Relaxed structures from a DFT study of Al substituting for Ru at the coincidence interface of RuAl(110) with N-terminated TiN(111)

They can include metastable forms and reference structures, such as a clean host or a free molecule. Learned potentials proposed many of the starting structures, and made any amorphous part.

A periodic cell (Al79N84Ru77Ti63), relaxed in r2SCAN with the first 68 atoms held:
303
Lattice="-2.9827 8.4365 0 -17.8964 -4.2182 0 0.0428 -0.6317 20.9972" pbc="T T T"
Ti -6.276 -0.769 17.341
Ti -1.321 0.802 17.264
Ti -15.205 1.019 17.34
Ti -4.257 1.421 17.283
Ti -18.213 1.636 17.342
Ti -11.225 5.445 17.327
Ti -3.301 6.458 17.33
Ti -16.229 -4.036 17.393
Ti -11.24 -2.417 17.398
Ti -17.233 -1.185 17.447
Ti -9.238 -0.168 17.371
Ti -12.188 0.432 17.402
Ti -7.21 2.055 17.411
Ti -16.2 3.789 17.416
Ti -5.223 4.242 17.444
Ti -8.235 4.855 17.353
Ti -6.272 7.06 17.384
Ti -14.247 -1.791 17.511
Ti -10.185 2.658 17.452
Ti -13.209 3.204 17.458
Ti -2.273 3.633 17.485
N -17.883 -4.485 18.329
N -19.894 1.172 18.316
N -3.921 3.05 18.325
N -17.866 3.3 18.32
N -6.909 3.782 18.322
N -18.877 -1.853 18.401
N -2.942 0.342 18.428
N -14.887 2.618 18.404
N -9.933 4.431 18.433
N -4.916 5.973 18.383
N -15.898 -2.361 18.492
N -10.828 -0.698 18.526
N -16.986 0.495 18.493
N -5.899 0.877 18.505
N -8.864 1.602 18.53
N -11.845 2.06 18.506
N -12.892 4.904 18.521
N -12.853 -2.908 18.565
N -7.933 -1.406 18.616
N -13.88 -0.031 18.613
N -7.905 6.545 18.618
Ru -12.301 -0.96 19.931
Ru -15.267 -0.964 19.99
Ru -9.402 -0.799 20.03
Ru -6.415 -0.804 19.986
Al -1.974 1.276 20.005
Ru -18.279 -0.886 20.083
Ru -3.489 -0.833 20.1
Al -13.861 1.266 20.127
Ru -9.4 3.31 20.069
Ru -12.399 3.364 20.076
Al -10.833 5.459 20.068
Al -16.813 -3.007 20.161
Al -10.811 -3.02 20.215
Al -19.839 1.221 20.199
Al -16.813 1.253 20.227
Al -10.934 1.277 20.153
Al -7.927 1.266 20.227
Al -4.974 1.277 20.187
Ru -18.278 3.332 20.22
Ru -3.528 3.348 20.229
Ru -15.349 3.351 20.187
Ru -6.46 3.392 20.171
Al -7.901 5.463 20.235
Al -4.966 5.511 20.235
Ru -3.383 7.598 20.181
Al -13.825 -3.034 20.267
Ru -18.412 -2.344 1.163
Ru -15.409 -2.343 1.214
Ru -12.378 -2.316 1.225
Al -16.871 -0.239 1.241
Al -13.902 -0.242 1.242
Ru -18.37 1.879 1.202
Ru -15.36 1.851 1.18
Ru -12.408 1.854 1.161
Ru -9.446 1.853 1.212
Ru -6.459 1.881 1.223
Ru -3.458 1.907 1.181
Al -13.857 3.991 1.247
Al -10.915 3.985 1.212
Ru -12.38 6.133 1.187
Ru -9.46 6.114 1.159
Ru -3.477 6.094 1.208
Al -10.922 -0.226 1.269
Al -7.91 -0.221 1.289
Al -4.967 -0.215 1.279
Al -2.03 -0.227 1.261
Al -19.9 3.985 1.303
Al -16.86 3.989 1.314
Al -7.979 3.988 1.283
Al -1.933 3.998 1.263
Ru -6.481 6.106 1.251
Al -4.994 4.001 1.35
Al -16.909 -2.326 3.316
Al -13.893 -2.324 3.33
Al -10.894 -2.319 3.33
Ru -18.374 -0.214 3.344
Ru -15.396 -0.215 3.33
Ru -12.407 -0.209 3.343
Al -19.867 1.901 3.333
Al -16.878 1.898 3.317
Al -13.889 1.896 3.322
Al -10.924 1.896 3.337
Al -4.953 1.902 3.347
Al -1.987 1.897 3.324
Ru -15.37 4.005 3.346
Ru -12.395 4.008 3.328
Ru -9.446 4.006 3.348
Al -10.907 6.12 3.343
Al -7.976 6.113 3.348
Al -4.954 6.11 3.334
Ru -9.418 -0.207 3.373
Ru -6.443 -0.206 3.373
Ru -3.48 -0.207 3.367
Ru -0.503 -0.208 3.352
Al -7.936 1.897 3.355
Ru -18.375 4.01 3.36
Ru -6.47 4.002 3.388
Ru -3.453 4.003 3.364
Ru -18.391 -2.307 5.432
Ru -15.389 -2.309 5.418
Ru -12.396 -2.304 5.433
Ru -9.434 -2.298 5.443
Al -13.906 -0.19 5.443
Ru -18.369 1.915 5.448
Ru -15.4 1.917 5.433
Ru -12.413 1.931 5.436
Al -19.864 4.024 5.448
Ru -6.435 6.134 5.427
Ru -3.458 6.132 5.447
Al -16.887 -0.199 5.456
Al -10.914 -0.177 5.462
Al -7.911 -0.188 5.507
Al -4.976 -0.199 5.509
Al -1.992 -0.192 5.467
Ru -9.409 1.935 5.455
Ru -6.441 1.913 5.494
Ru -3.479 1.913 5.473
Al -16.861 4.028 5.464
Al -13.894 4.026 5.469
Al -10.927 4.037 5.491
Al -7.95 4.037 5.495
Al -4.941 4.021 5.467
Al -1.973 4.022 5.467
Ru -9.437 6.14 5.496
Al -16.892 -2.291 7.466
Al -13.874 -2.284 7.49
Al -10.903 -2.274 7.527
Al -19.858 1.933 7.545
Al -16.901 1.935 7.54
Al -13.947 1.928 7.514
Al -1.994 1.923 7.526
Al -10.888 1.959 7.481
Al -7.867 6.141 7.504
Al -4.922 6.143 7.529
Al -11.017 6.15 7.537
Ru -18.392 -0.159 7.593
Ru -15.4 -0.181 7.577
Ru -12.417 -0.162 7.561
Ru -9.412 -0.163 7.585
Ru -3.48 -0.218 7.627
Ru -0.483 -0.202 7.556
Al -7.909 1.945 7.574
Al -4.963 1.905 7.602
Ru -18.355 4.041 7.576
Ru -15.377 4.037 7.615
Ru -12.436 4.037 7.634
Ru -6.406 4.05 7.589
Ru -3.455 4.052 7.62
Ru -9.412 4.143 7.71
Ru -6.43 -0.285 7.823
Al -10.925 -0.156 9.527
Al -19.897 4.09 9.531
Ru -18.375 -2.273 9.598
Ru -15.456 -2.282 9.576
Ru -12.452 -2.319 9.61
Al -16.904 -0.179 9.563
Al -13.898 -0.18 9.585
Al -1.958 -0.1 9.558
Ru -12.346 1.93 9.58
Al -10.967 4.031 9.647
Al -7.795 4.033 9.589
Al -4.866 3.989 9.642
Al -1.959 4.023 9.623
Al -8.06 -0.065 9.674
Ru -15.424 1.949 9.682
Ru -3.4 1.923 9.69
Ru -9.415 1.978 9.666
Ru -6.402 1.966 9.747
Al -16.91 4.068 9.652
Ru -9.511 -2.263 9.789
Al -4.868 -0.135 9.807
Ru -18.44 2.018 9.777
Al -13.896 4.005 9.789
Ru -6.261 6.138 9.777
Al -9.538 6.236 9.822
Ru -3.471 6.211 9.875
N -7.899 -1.368 11.135
N -8.033 6.558 11.067
N -0.021 -0.338 11.226
N -3.047 0.277 11.202
N -19.835 1.021 11.178
N -10.882 -0.821 11.325
N -16.771 0.46 11.344
N -3.99 3.138 11.298
N -17.836 3.35 11.31
N -6.99 3.584 11.292
N -9.986 4.324 11.294
N -4.964 5.843 11.286
N -18.852 -1.666 11.409
N -5.913 0.782 11.373
N -14.869 2.82 11.411
N -12.91 4.842 11.376
N -12.861 -2.994 11.451
N -15.877 -2.336 11.476
N -13.846 -0.196 11.473
N -8.895 1.36 11.452
N -11.923 2.12 11.487
Ti -10.606 0.936 12.342
Ti -13.575 1.554 12.321
Ti -2.637 1.986 12.335
Ti -16.517 2.157 12.345
Ti -19.499 2.763 12.271
Ti -14.519 -3.424 12.407
Ti -17.535 -2.821 12.384
Ti -12.533 -1.275 12.439
Ti -15.523 -0.664 12.449
Ti -5.644 2.542 12.364
Ti -8.652 3.136 12.381
Ti -3.657 4.749 12.421
Ti -6.629 5.346 12.367
Ti -4.615 7.586 12.378
Ti -9.572 -1.887 12.454
Ti -4.637 -0.245 12.487
Ti -18.524 -0.052 12.456
Ti -7.585 0.338 12.482
Ti -11.604 3.76 12.518
Ti -9.583 5.939 12.481
Ti -14.538 4.373 12.566
N -1.324 0.818 13.63
N -18.198 1.651 13.633
N -2.298 3.639 13.648
N -5.288 4.223 13.635
N -8.249 4.815 13.639
N -3.288 6.447 13.604
N -6.285 7.016 13.614
N -16.223 -4.028 13.673
N -11.217 -2.387 13.744
N -14.202 -1.816 13.738
N -17.199 -1.194 13.694
N -6.278 -0.812 13.684
N -9.251 -0.204 13.717
N -12.213 0.403 13.729
N -15.201 1.03 13.703
N -4.291 1.426 13.656
N -7.266 2.008 13.685
N -10.235 2.602 13.708
N -16.209 3.825 13.737
N -11.233 5.443 13.699
N -13.216 3.208 13.751
Ti -17.868 -4.552 14.81
Ti -2.97 0.252 14.835
Ti -15.882 -2.315 14.934
Ti -18.884 -1.721 14.866
Ti -7.9 -1.334 14.917
Ti -10.864 -0.733 14.925
Ti -13.866 -0.146 14.93
Ti -16.867 0.479 14.899
Ti -5.954 0.862 14.899
Ti -19.866 1.106 14.862
Ti -8.918 1.477 14.937
Ti -11.899 2.078 14.935
Ti -14.861 2.684 14.936
Ti -3.941 3.087 14.864
Ti -17.853 3.286 14.865
Ti -6.933 3.695 14.862
Ti -9.903 4.319 14.908
Ti -4.989 5.922 14.858
Ti -7.938 6.516 14.874
Ti -12.882 -2.909 14.977
Ti -12.868 4.931 14.954
N -1.645 -0.858 16.042
N -19.533 2.786 16.049
N -14.532 -3.439 16.126
N -17.533 -2.858 16.06
N -4.613 -0.269 16.102
N -18.539 -0.066 16.099
N -13.547 1.536 16.149
N -2.631 1.969 16.053
N -16.544 2.156 16.106
N -5.609 2.575 16.081
N -8.583 3.179 16.114
N -11.559 3.753 16.143
N -3.622 4.771 16.053
N -6.596 5.389 16.076
N -9.564 5.99 16.112
N -9.569 -1.836 16.157
N -12.555 -1.253 16.19
N -15.544 -0.68 16.165
N -7.591 0.364 16.151
N -10.567 0.969 16.16
N -14.529 4.355 16.16

A slab (Al79N84Ru77Ti63), relaxed in r2SCAN with the first 68 atoms held:
303
Lattice="-2.9827 8.4365 0 -17.8964 -4.2182 0 0 0 32.23" pbc="T T F"
Ti -1.321 0.802 12.336
Ti -6.276 -0.769 12.412
Ti -9.238 -0.168 12.442
Ti -15.205 1.019 12.412
Ti -4.257 1.421 12.355
Ti -18.213 1.636 12.414
Ti -8.235 4.855 12.425
Ti -11.225 5.445 12.398
Ti -3.301 6.458 12.401
Ti -11.24 -2.417 12.469
Ti -17.233 -1.185 12.519
Ti -12.188 0.432 12.473
Ti -7.21 2.055 12.483
Ti -10.185 2.658 12.524
Ti -13.209 3.204 12.53
Ti -16.2 3.789 12.487
Ti -5.223 4.242 12.515
Ti -19.212 4.401 12.464
Ti -6.272 7.06 12.455
Ti -14.247 -1.791 12.582
Ti -2.273 3.633 12.556
N -3.921 3.05 13.396
N -17.866 3.3 13.392
N -6.909 3.782 13.394
N -1.998 5.39 13.387
N -2.969 8.17 13.4
N -2.942 0.342 13.499
N -0.981 2.365 13.473
N -14.887 2.618 13.476
N -9.933 4.431 13.505
N -4.916 5.973 13.455
N -12.853 -2.908 13.636
N -15.898 -2.361 13.563
N -10.828 -0.698 13.597
N -16.986 0.495 13.564
N -5.899 0.877 13.577
N -8.864 1.602 13.601
N -11.845 2.06 13.577
N -12.892 4.904 13.593
N -7.933 -1.406 13.687
N -13.88 -0.031 13.684
N -7.905 6.545 13.69
Ru -12.301 -0.96 15.003
Ru -15.267 -0.964 15.062
Ru -9.402 -0.799 15.101
Ru -6.415 -0.804 15.058
Al -1.974 1.276 15.077
Ru -9.4 3.31 15.141
Ru -12.399 3.364 15.148
Al -10.833 5.459 15.139
Al -16.813 -3.007 15.232
Ru -18.279 -0.886 15.155
Al -13.861 1.266 15.199
Al -10.934 1.277 15.225
Ru -6.46 3.392 15.242
Ru -6.472 7.604 15.171
Al -13.825 -3.034 15.338
Al -16.813 1.253 15.299
Al -7.927 1.266 15.298
Al -4.974 1.277 15.258
Ru -18.278 3.332 15.291
Ru -3.528 3.348 15.3
Ru -15.349 3.351 15.258
Al -13.794 5.417 15.286
Al -1.943 5.439 15.27
Al -7.901 5.463 15.307
Al -4.966 5.511 15.307
Ru -3.383 7.598 15.253
Al -10.252 2.638 5.626
N -12.889 -2.91 6.547
N -15.859 -2.292 6.534
N -7.934 -1.3 6.509
N -13.864 -0.081 6.538
N -2.971 0.31 6.499
N -16.853 0.512 6.529
N -5.972 0.916 6.499
N -9.017 1.579 6.461
N -11.787 2.137 6.475
N -0.956 2.526 6.508
N -14.851 2.711 6.541
N -3.95 3.127 6.505
N -17.846 3.323 6.529
N -9.937 4.223 6.469
N -1.95 5.334 6.51
N -4.944 5.936 6.502
N -7.954 6.519 6.5
N -2.943 8.153 6.502
N -10.905 -0.688 6.598
N -6.948 3.719 6.561
N -12.887 4.91 6.59
Ti -4.603 7.645 7.243
Ti -14.556 -3.419 7.31
Ti -17.523 -2.803 7.269
Ti -9.576 -1.813 7.335
Ti -12.585 -1.228 7.338
Ti -15.538 -0.596 7.301
Ti -4.624 -0.2 7.254
Ti -18.523 0.005 7.276
Ti -7.599 0.403 7.255
Ti -13.54 1.603 7.28
Ti -2.611 2.013 7.255
Ti -16.533 2.205 7.292
Ti -5.572 2.61 7.293
Ti -19.516 2.816 7.26
Ti -14.583 4.413 7.34
Ti -3.605 4.829 7.273
Ti -6.578 5.447 7.287
Ti -9.584 6.015 7.257
Ti -8.46 3.239 7.503
Ti -11.673 3.878 7.525
Ti -10.6 0.87 7.572
N -14.195 -1.789 8.834
N -17.183 -1.182 8.815
N -6.289 -0.778 8.762
N -9.255 -0.166 8.805
N -12.222 0.431 8.827
N -1.3 0.829 8.779
N -15.187 1.018 8.823
N -4.302 1.432 8.774
N -18.172 1.625 8.81
N -7.291 2.033 8.792
N -13.193 3.221 8.824
N -2.277 3.645 8.785
N -16.178 3.839 8.822
N -5.276 4.246 8.789
N -19.177 4.444 8.801
N -8.282 4.844 8.791
N -11.236 5.446 8.802
N -3.276 6.449 8.785
N -6.286 7.047 8.774
N -11.239 -2.395 8.855
N -10.243 2.628 8.908
Ti -2.97 0.28 9.88
Ti -16.822 0.492 9.936
Ti -5.967 0.889 9.928
Ti -0.969 2.508 9.916
Ti -3.949 3.106 9.936
Ti -17.83 3.291 9.942
Ti -1.941 5.311 9.928
Ti -4.961 5.923 9.931
Ti -7.971 6.535 9.936
Ti -2.919 8.118 9.875
Ti -12.881 -2.909 10.002
Ti -15.857 -2.31 9.98
Ti -7.96 -1.316 9.963
Ti -10.887 -0.745 10.04
Ti -13.831 -0.126 9.986
Ti -8.915 1.514 10.042
Ti -11.886 2.102 10.047
Ti -14.854 2.703 9.971
Ti -6.893 3.723 9.996
Ti -9.906 4.317 9.997
Ti -12.92 4.946 10.015
N -17.52 -2.856 11.126
N -2.616 1.967 11.115
N -19.526 2.787 11.116
N -3.612 4.774 11.13
N -6.592 5.41 11.15
N -4.628 7.591 11.104
N -9.571 -1.842 11.227
N -15.539 -0.676 11.226
N -4.617 -0.252 11.151
N -18.522 -0.065 11.166
N -7.582 0.369 11.211
N -10.566 0.973 11.244
N -13.55 1.543 11.216
N -16.534 2.157 11.169
N -5.6 2.579 11.156
N -8.586 3.197 11.201
N -11.571 3.77 11.218
N -14.537 4.352 11.225
N -17.509 4.991 11.19
N -9.57 6.006 11.169
N -12.564 -1.258 11.257
Ru -15.32 1.201 17.249
Ru -12.37 1.203 17.227
Ru -0.472 1.227 17.233
Ru -3.415 1.259 17.249
Ru -9.416 5.469 17.23
Ru -15.368 -2.992 17.286
Al -16.831 -0.888 17.309
Al -13.863 -0.892 17.307
Al -10.889 -0.876 17.326
Al -7.869 -0.869 17.349
Al -4.925 -0.863 17.347
Ru -18.329 1.229 17.276
Ru -9.405 1.203 17.278
Ru -6.418 1.232 17.291
Al -13.821 3.342 17.312
Al -10.873 3.337 17.273
Al -7.936 3.34 17.344
Al -1.895 3.349 17.337
Ru -3.438 5.444 17.287
Ru -15.323 5.47 17.298
Ru -12.34 5.485 17.253
Ru -6.436 5.461 17.318
Al -4.968 7.562 17.329
Al -19.86 3.336 17.375
Al -16.819 3.339 17.383
Al -4.947 3.351 17.421
Al -16.868 -2.99 19.39
Al -13.86 -2.989 19.408
Ru -18.33 -0.877 19.414
Ru -15.354 -0.881 19.401
Ru -12.372 -0.876 19.41
Ru -9.392 -0.876 19.424
Ru -6.404 -0.868 19.434
Al -16.832 1.236 19.39
Al -13.853 1.233 19.392
Al -10.89 1.232 19.398
Al -7.906 1.233 19.419
Al -4.909 1.241 19.41
Al -1.938 1.237 19.391
Ru -18.341 3.347 19.432
Ru -15.335 3.343 19.413
Ru -12.358 3.34 19.384
Ru -9.404 3.342 19.407
Ru -6.433 3.34 19.449
Ru -3.417 3.339 19.447
Al -13.842 5.45 19.407
Al -4.93 5.446 19.426
Al -10.876 5.457 19.398
Al -7.918 5.455 19.415
Al -1.935 5.453 19.405
Ru -6.411 7.567 19.431
Ru -3.447 7.563 19.43
Ru -15.356 -2.986 21.52
Al -16.842 -0.879 21.518
Al -13.866 -0.879 21.514
Al -10.884 -0.874 21.522
Al -7.904 -0.87 21.529
Al -4.912 -0.874 21.547
Ru -18.327 1.233 21.517
Ru -15.352 1.232 21.518
Ru -12.376 1.231 21.52
Ru -9.396 1.234 21.525
Ru -6.408 1.232 21.535
Ru -3.424 1.24 21.531
Ru -0.446 1.233 21.521
Al -19.831 3.342 21.521
Al -16.836 3.343 21.512
Al -13.853 3.341 21.507
Al -10.891 3.342 21.514
Al -7.908 3.346 21.542
Al -4.927 3.347 21.542
Al -1.923 3.344 21.53
Ru -15.349 5.453 21.524
Ru -12.374 5.453 21.523
Ru -9.398 5.454 21.527
Ru -3.424 5.452 21.524
Al -4.929 7.558 21.546
Ru -6.416 5.453 21.566
Al -16.844 -2.987 23.621
Al -13.858 -2.984 23.624
Ru -18.326 -0.876 23.619
Ru -15.352 -0.88 23.611
Ru -12.377 -0.874 23.613
Ru -9.402 -0.873 23.622
Ru -6.416 -0.876 23.621
Al -19.816 1.233 23.612
Al -16.841 1.234 23.629
Al -13.868 1.232 23.627
Al -10.889 1.236 23.625
Al -7.916 1.233 23.636
Al -4.918 1.236 23.645
Al -1.919 1.237 23.637
Ru -18.327 3.344 23.61
Ru -15.351 3.343 23.608
Ru -12.383 3.341 23.611
Ru -9.406 3.349 23.614
Ru -3.419 3.348 23.617
Al -13.865 5.452 23.635
Al -10.895 5.454 23.622
Al -7.925 5.456 23.635
Al -4.898 5.451 23.631
Ru -3.416 7.555 23.615
Ru -6.415 3.356 23.689
Ru -6.407 7.553 23.691
Ru -18.303 -2.97 25.733
Ru -15.348 -2.977 25.716
Al -16.832 -0.858 25.703
Al -13.866 -0.873 25.702
Al -10.897 -0.888 25.706
Al -7.913 -0.84 25.706
Al -4.996 -0.822 25.7
Ru -18.341 1.233 25.721
Ru -15.355 1.243 25.725
Ru -12.383 1.228 25.722
Ru -9.426 1.222 25.735
Ru -3.404 1.192 25.731
Ru -6.429 1.28 25.731
Al -16.846 3.343 25.697
Al -13.864 3.349 25.7
Al -10.907 3.327 25.697
Al -7.985 3.312 25.694
Al -4.84 3.294 25.695
Al -1.919 3.312 25.702
Al -19.807 3.361 25.694
Ru -15.358 5.449 25.726
Ru -3.376 5.448 25.7
Ru -12.369 5.459 25.73
Ru -9.44 5.457 25.707
Al -4.832 7.596 25.696

A slab (Al78N84Ru78Ti63), relaxed in r2SCAN with the first 68 atoms held:
303
Lattice="-2.9827 8.4365 0 -17.8964 -4.2182 0 0 0 32.23" pbc="T T F"
Ti -1.321 0.802 12.336
Ti -6.276 -0.769 12.412
Ti -9.238 -0.168 12.442
Ti -15.205 1.019 12.412
Ti -4.257 1.421 12.355
Ti -18.213 1.636 12.414
Ti -8.235 4.855 12.425
Ti -11.225 5.445 12.398
Ti -3.301 6.458 12.401
Ti -11.24 -2.417 12.469
Ti -17.233 -1.185 12.519
Ti -12.188 0.432 12.473
Ti -7.21 2.055 12.483
Ti -10.185 2.658 12.524
Ti -13.209 3.204 12.53
Ti -16.2 3.789 12.487
Ti -5.223 4.242 12.515
Ti -19.212 4.401 12.464
Ti -6.272 7.06 12.455
Ti -14.247 -1.791 12.582
Ti -2.273 3.633 12.556
N -3.921 3.05 13.396
N -17.866 3.3 13.392
N -6.909 3.782 13.394
N -1.998 5.39 13.387
N -2.969 8.17 13.4
N -2.942 0.342 13.499
N -0.981 2.365 13.473
N -14.887 2.618 13.476
N -9.933 4.431 13.505
N -4.916 5.973 13.455
N -12.853 -2.908 13.636
N -15.898 -2.361 13.563
N -10.828 -0.698 13.597
N -16.986 0.495 13.564
N -5.899 0.877 13.577
N -8.864 1.602 13.601
N -11.845 2.06 13.577
N -12.892 4.904 13.593
N -7.933 -1.406 13.687
N -13.88 -0.031 13.684
N -7.905 6.545 13.69
Ru -12.301 -0.96 15.003
Ru -15.267 -0.964 15.062
Ru -9.402 -0.799 15.101
Ru -6.415 -0.804 15.058
Al -1.974 1.276 15.077
Ru -9.4 3.31 15.141
Ru -12.399 3.364 15.148
Al -10.833 5.459 15.139
Al -16.813 -3.007 15.232
Ru -18.279 -0.886 15.155
Al -13.861 1.266 15.199
Al -10.934 1.277 15.225
Ru -6.46 3.392 15.242
Ru -6.472 7.604 15.171
Al -13.825 -3.034 15.338
Al -16.813 1.253 15.299
Al -7.927 1.266 15.298
Al -4.974 1.277 15.258
Ru -18.278 3.332 15.291
Ru -3.528 3.348 15.3
Ru -15.349 3.351 15.258
Al -13.794 5.417 15.286
Al -1.943 5.439 15.27
Al -7.901 5.463 15.307
Al -4.966 5.511 15.307
Ru -3.383 7.598 15.253
N -15.862 -2.291 6.54
N -7.932 -1.292 6.541
N -2.956 0.321 6.501
N -16.856 0.518 6.537
N -5.947 0.921 6.52
N -8.925 1.519 6.55
N -0.953 2.533 6.513
N -3.948 3.134 6.51
N -17.85 3.334 6.534
N -6.937 3.728 6.523
N -9.92 4.326 6.541
N -1.95 5.341 6.513
N -4.942 5.941 6.506
N -7.932 6.54 6.518
N -2.943 8.158 6.506
N -12.888 -2.898 6.559
N -10.907 -0.689 6.56
N -13.879 -0.087 6.559
N -11.898 2.117 6.564
N -14.872 2.725 6.559
N -12.898 4.931 6.558
Ti -2.616 2.022 7.248
Ti -4.606 7.643 7.237
Ti -14.542 -3.407 7.305
Ti -17.523 -2.799 7.265
Ti -9.58 -1.805 7.302
Ti -12.555 -1.201 7.317
Ti -15.535 -0.594 7.3
Ti -4.616 -0.192 7.251
Ti -18.522 0.012 7.269
Ti -7.596 0.407 7.294
Ti -10.57 1.007 7.322
Ti -13.548 1.609 7.317
Ti -16.531 2.217 7.289
Ti -5.604 2.622 7.268
Ti -19.515 2.822 7.255
Ti -8.588 3.219 7.294
Ti -11.57 3.818 7.309
Ti -14.55 4.423 7.317
Ti -3.613 4.832 7.263
Ti -6.6 5.428 7.265
Ti -9.584 6.028 7.278
N -17.191 -1.181 8.83
N -6.275 -0.77 8.814
N -9.256 -0.168 8.844
N -1.297 0.831 8.792
N -4.285 1.434 8.798
N -18.181 1.627 8.824
N -7.264 2.037 8.83
N -2.278 3.647 8.799
N -16.194 3.843 8.845
N -5.275 4.248 8.796
N -19.182 4.446 8.815
N -8.261 4.843 8.814
N -11.241 5.444 8.837
N -3.276 6.45 8.797
N -6.273 7.054 8.796
N -11.236 -2.387 8.858
N -14.208 -1.79 8.858
N -12.23 0.42 8.861
N -15.201 1.017 8.852
N -10.243 2.635 8.852
N -13.215 3.235 8.858
Ti -2.967 0.286 9.872
Ti -16.838 0.49 9.937
Ti -5.959 0.901 9.93
Ti -0.97 2.51 9.913
Ti -3.957 3.106 9.932
Ti -17.835 3.295 9.937
Ti -9.91 4.327 9.944
Ti -1.953 5.313 9.923
Ti -4.971 5.923 9.925
Ti -7.962 6.53 9.937
Ti -2.923 8.119 9.873
Ti -12.879 -2.907 9.996
Ti -15.857 -2.312 9.978
Ti -7.938 -1.311 9.962
Ti -10.869 -0.714 9.985
Ti -13.838 -0.125 9.98
Ti -8.911 1.514 9.996
Ti -11.892 2.108 9.994
Ti -14.867 2.703 9.969
Ti -6.925 3.719 9.95
Ti -12.897 4.932 9.97
N -17.523 -2.855 11.131
N -2.616 1.968 11.119
N -19.529 2.788 11.119
N -3.614 4.775 11.133
N -6.596 5.405 11.148
N -4.628 7.59 11.108
N -9.574 -1.838 11.206
N -12.56 -1.253 11.249
N -15.541 -0.675 11.231
N -4.615 -0.252 11.157
N -18.524 -0.066 11.171
N -7.584 0.371 11.21
N -10.566 0.978 11.226
N -13.549 1.544 11.211
N -16.536 2.159 11.172
N -5.601 2.583 11.156
N -8.591 3.196 11.189
N -11.568 3.767 11.205
N -14.53 4.357 11.218
N -17.51 4.993 11.196
N -9.571 6.003 11.164
Ru -12.37 1.202 17.228
Ru -0.471 1.227 17.235
Ru -3.415 1.258 17.25
Ru -9.419 5.466 17.227
Ru -15.367 -2.992 17.287
Al -16.83 -0.888 17.312
Al -13.864 -0.893 17.309
Al -10.889 -0.877 17.329
Al -7.874 -0.869 17.346
Al -4.926 -0.863 17.34
Ru -18.328 1.229 17.277
Ru -15.32 1.2 17.251
Ru -9.407 1.204 17.278
Ru -6.418 1.232 17.291
Al -13.822 3.341 17.315
Al -10.877 3.335 17.274
Al -7.936 3.339 17.343
Al -1.893 3.349 17.334
Ru -3.436 5.448 17.285
Ru -15.323 5.469 17.3
Ru -12.342 5.483 17.255
Ru -6.437 5.461 17.318
Al -4.967 7.563 17.326
Al -19.857 3.337 17.374
Al -16.819 3.339 17.385
Al -4.946 3.352 17.416
Al -16.867 -2.99 19.392
Al -13.862 -2.991 19.412
Ru -18.333 -0.878 19.416
Ru -15.354 -0.881 19.405
Ru -12.373 -0.879 19.414
Ru -9.391 -0.878 19.427
Ru -6.407 -0.873 19.426
Al -16.835 1.234 19.396
Al -13.853 1.23 19.395
Al -10.891 1.228 19.4
Al -7.911 1.23 19.417
Al -4.907 1.239 19.405
Al -1.936 1.235 19.39
Ru -18.341 3.345 19.435
Ru -15.335 3.341 19.418
Ru -12.359 3.338 19.388
Ru -9.408 3.338 19.404
Ru -6.431 3.336 19.446
Ru -3.414 3.341 19.438
Al -13.84 5.448 19.413
Al -7.927 5.45 19.407
Al -4.924 5.447 19.418
Al -10.877 5.452 19.404
Al -1.934 5.455 19.411
Ru -6.414 7.564 19.427
Ru -3.444 7.564 19.427
Ru -15.36 -2.988 21.526
Al -16.843 -0.878 21.524
Al -13.866 -0.881 21.522
Al -10.883 -0.88 21.526
Al -7.901 -0.876 21.53
Al -4.919 -0.873 21.535
Ru -18.333 1.232 21.525
Ru -15.351 1.23 21.523
Ru -12.373 1.228 21.526
Ru -9.397 1.229 21.531
Ru -6.41 1.233 21.535
Ru -3.423 1.236 21.531
Ru -0.445 1.233 21.526
Al -19.836 3.339 21.525
Al -16.839 3.34 21.519
Al -13.851 3.338 21.514
Al -10.887 3.339 21.518
Al -7.918 3.34 21.531
Al -4.919 3.342 21.529
Al -1.928 3.345 21.531
Ru -15.351 5.449 21.529
Ru -12.369 5.449 21.532
Ru -6.417 5.45 21.532
Ru -9.395 5.452 21.535
Ru -3.429 5.45 21.532
Al -4.923 7.56 21.534
Al -16.848 -2.987 23.631
Al -13.865 -2.988 23.628
Ru -18.337 -0.878 23.622
Ru -15.355 -0.88 23.619
Ru -12.375 -0.88 23.621
Ru -9.393 -0.878 23.626
Ru -6.41 -0.875 23.628
Al -16.844 1.231 23.629
Al -13.863 1.23 23.631
Al -10.886 1.23 23.635
Al -7.904 1.232 23.636
Al -4.918 1.232 23.636
Al -1.933 1.232 23.636
Ru -18.337 3.339 23.618
Ru -15.352 3.339 23.616
Ru -12.374 3.34 23.619
Ru -9.397 3.34 23.625
Ru -6.413 3.34 23.625
Ru -3.427 3.342 23.624
Al -13.863 5.449 23.634
Al -10.883 5.45 23.64
Al -1.932 5.449 23.629
Al -7.904 5.45 23.64
Al -4.921 5.45 23.635
Ru -6.41 7.561 23.627
Ru -3.425 7.559 23.623
Ru -15.357 -2.988 25.723
Al -16.845 -0.876 25.707
Al -13.867 -0.878 25.707
Al -10.886 -0.879 25.71
Al -7.902 -0.877 25.713
Al -4.918 -0.881 25.713
Ru -18.336 1.233 25.723
Ru -15.355 1.235 25.724
Ru -12.376 1.23 25.728
Ru -9.394 1.229 25.731
Ru -6.408 1.231 25.729
Ru -3.426 1.231 25.729
Ru -0.441 1.231 25.728
Al -19.829 3.339 25.706
Al -16.846 3.341 25.703
Al -13.865 3.342 25.705
Al -10.887 3.339 25.71
Al -7.903 3.339 25.711
Al -4.917 3.34 25.709
Al -1.932 3.341 25.708
Ru -15.36 5.449 25.724
Ru -9.395 5.448 25.734
Ru -6.409 5.445 25.731
Ru -3.424 5.449 25.725
Ru -12.376 5.451 25.731
Al -4.916 7.557 25.711
